crystal & space group & system & expt. & functional & remark & result \\
\hline
B2 PtTi & Pm$\bar{3}$m & - & - & RPBE & - & mean density of states in a window of roughly ±0.2 eV centred on E$_F$ 1.416 states/eV per atom; avg. Fermi velocity v$_F$ 3.878 10⁵ m/s \\
rhombohedral SnAs$_2$P$_2$I$_2$ & R3m & - & - & PBE+D3(BJ) & doubtful & mean density of states in a window of roughly ±0.2 eV centred on E$_F$ 0.200 states/eV per atom \\
tetragonal ordered Hf$_{0.5}$Zr$_{0.5}$N & P4/mmm & - & - & r²SCAN & - & mean density of states in a window of roughly ±0.2 eV centred on E$_F$ 0.297 states/eV per atom; avg. Fermi velocity v$_F$ 10.58 10⁵ m/s; G$_{Hill}$ 167.6 GPa; VRH Young's modulus 418.2 GPa; c$_{11}$ 496.4 GPa; c$_{12}$ 224.7 GPa \\
monoclinic Sc$_5$N$_4$P & C2/m & -1.5% strain applied along the [010] axis & - & LDA (VWN) & - & mean density of states in a window of roughly ±0.2 eV centred on E$_F$ 0.086 states/eV per atom \\
SnSeTe & - & two-dimensional (2D) nanosheet & - & GGA-PBE & - & mean density of states in a window of roughly ±0.2 eV centred on E$_F$ 0.390 states/eV per atom \\
SnSi4Ge5 & R3m & -0.8% uniaxial strain along [0001] & - & GGA-PBE & - & mean density of states in a window of roughly ±0.2 eV centred on E$_F$ 0.058 states/eV per atom \\
Cu5NiSn2 & Pm & -0.8% uniaxial strain along [001] & - & GGA-PBEsol & - & mean density of states in a window of roughly ±0.2 eV centred on E$_F$ 0.333 states/eV per atom; energy difference ΔE with respect to the unstrained lattice 0.432 meV/atom; applied uniaxial stress (σ > 0 for tension) -1.198 GPa \\
α-Fe & - & - & ordered moment 2.175 μB (α, for Fe, 300 K, spin moment) & DFT-LDA & - & mean density of states in a window of roughly ±0.2 eV centred on E$_F$ 0.901 states/eV per atom; avg. Fermi velocity v$_F$ 4.227 10⁵ m/s; degree of spin polarisation around E$_F$ 45.54 %; maximum spin magnetic moment on a single atom 2.205 μB \\
tetragonal ordered Mg$_{0.5}$Zn$_{2.5}$P$_2$ & P$\bar{4}$2m & - & - & GGA-PBE & doubtful & mean density of states in a window of roughly ±0.2 eV centred on E$_F$ 0.105 states/eV per atom \\
monoclinic ordered Ge$_{0.5}$Si$_{0.5}$P & Cm & biaxial ε$_∥$ = +3%, (010) plane & - & GGA-PBEsol & - & mean density of states in a window of roughly ±0.2 eV centred on E$_F$ 0.205 states/eV per atom; avg. Fermi velocity v$_F$ 12.40 10⁵ m/s; energy difference ΔE with respect to the unstrained lattice 18.72 meV/atom; average in-plane normal stress (+ tensile, − compressive) 5.779 GPa \\
LaLuH6 & R-3m & - & - & GGA-PBE & doubtful & mean density of states in a window of roughly ±0.2 eV centred on E$_F$ 0.029 states/eV per atom \\
hexagonal ordered TiTe$_{0.25}$Se$_{0.75}$ & P$\bar{6}$m2 & in the Ti$_4$TeS$_3$ lattice & - & PBE+U & - & mean density of states in a window of roughly ±0.2 eV centred on E$_F$ 0.509 states/eV per atom \\
NbWC & P3m1 & -0.5% uniaxial strain along [11-20] & - & GGA-PBE & - & mean density of states in a window of roughly ±0.2 eV centred on E$_F$ 0.360 states/eV per atom; avg. Fermi velocity v$_F$ 6.331 10⁵ m/s \\
trigonal ordered Ta$_{0.5}$Nb$_{0.5}$N & P3m1 & - & - & rSCAN & - & mean density of states in a window of roughly ±0.2 eV centred on E$_F$ 0.242 states/eV per atom; avg. Fermi velocity v$_F$ 3.175 10⁵ m/s \\
Ni4SiGe3 & Pm & +2% uniaxial strain along [001], other dimensions held & - & optB88-vdW & - & mean density of states in a window of roughly ±0.2 eV centred on E$_F$ 0.316 states/eV per atom \\
trigonal Ge$_2$InGaTe$_5$ & P3m1 & - & - & DFT-LDA & doubtful: the k-mesh, or the interpolation on it, may be too coarse & mean density of states in a window of roughly ±0.2 eV centred on E$_F$ 0.363 states/eV per atom \\
trigonal SnTiTe$_4$ & P$\bar{3}$m1 & - & - & DFT-LDA & - & mean density of states in a window of roughly ±0.2 eV centred on E$_F$ 0.522 states/eV per atom \\
monoclinic TiTa$_2$W$_3$ & P2/m & - & - & LAK & - & mean density of states in a window of roughly ±0.2 eV centred on E$_F$ 0.822 states/eV per atom \\
zincblende NbN & - & - & - & PBE+rVV10L & - & mean density of states in a window of roughly ±0.2 eV centred on E$_F$ 0.702 states/eV per atom; avg. Fermi velocity v$_F$ 3.757 10⁵ m/s; total energy with respect to the WC structure type 462.9 meV/atom \\
Ta2AsP & Imm2 & +1.5% uniaxial strain along [010] & - & r²SCAN & doubtful: the average over energy may be far from the value at the Fermi level itself, and can even change the other way & mean density of states in a window of roughly ±0.2 eV centred on E$_F$ 0.125 states/eV per atom \\
orthorhombic InCuO & Cmme & - & - & r²SCAN & doubtful & mean density of states in a window of roughly ±0.2 eV centred on E$_F$ 0.068 states/eV per atom \\
orthorhombic TaCuIrCo & Pmmm & - & - & vdW-DF & doubtful & mean density of states in a window of roughly ±0.2 eV centred on E$_F$ 0.208 states/eV per atom \\
monoclinic HfMo$_2$Cr & P2/m & - & - & rSCAN & - & mean density of states in a window of roughly ±0.2 eV centred on E$_F$ 0.823 states/eV per atom; avg. Fermi velocity v$_F$ 4.554 10⁵ m/s \\
tetragonal Co$_3$Pt$_2$Ni$_3$ & P$\bar{4}$m2 & biaxial ε$_∥$ = +1.6%, (001) plane & - & rSCAN & - & mean density of states in a window of roughly ±0.2 eV centred on E$_F$ 0.735 states/eV per atom; degree of spin polarisation around E$_F$ -60.73 %; maximum spin magnetic moment on a single atom 2.115 μB; energy difference ΔE with respect to the unstrained lattice 4.584 meV/atom; average in-plane normal stress (+ tensile, − compressive) 3.846 GPa \\
tetragonal K$_4$Cd$_2$CS$_2$ & P4/mmm & under an applied pressure of 1.5 GPa & - & GGA-PBE & - & mean density of states in a window of roughly ±0.2 eV centred on E$_F$ 0.479 states/eV per atom \\
rhombohedral Zr$_2$Ti$_2$CN$_3$ & R$\bar{3}$m & - & - & WC & - & mean density of states in a window of roughly ±0.2 eV centred on E$_F$ 0.341 states/eV per atom \\
AlAgPtRu₂ & I4mm, No. 107 & +4.5% uniaxial strain along [110] & - & BLYP & - & mean density of states in a window of roughly ±0.2 eV centred on E$_F$ 1.071 states/eV per atom \\
orthorhombic NiCdIn$_8$ & C222 & - & - & r²SCAN & - & mean density of states in a window of roughly ±0.2 eV centred on E$_F$ 0.409 states/eV per atom \\
2H-TaS2 & P63/mmc & at 6 GPa & - & PBE+D3(BJ) & - & mean density of states in a window of roughly ±0.2 eV centred on E$_F$ 0.747 states/eV per atom \\
bcc Mo & - & - & - & LAK & - & mean density of states in a window of roughly ±0.2 eV centred on E$_F$ 0.537 states/eV per atom; avg. Fermi velocity v$_F$ 8.239 10⁵ m/s \\
Ba2Bi & I4/mmm & -1% biaxial strain in the (001) plane & - & GGA-PBE & - & mean density of states in a window of roughly ±0.2 eV centred on E$_F$ 0.629 states/eV per atom; energy difference ΔE with respect to the unstrained lattice 1.236 meV/atom; average in-plane normal stress (+ tensile, − compressive) -0.397 GPa \\
tetragonal W$_2$PtAl$_5$ & P4/mmm & in the W$_2$NiAl$_5$ lattice & - & r²SCAN & - & mean density of states in a window of roughly ±0.2 eV centred on E$_F$ 0.458 states/eV per atom \\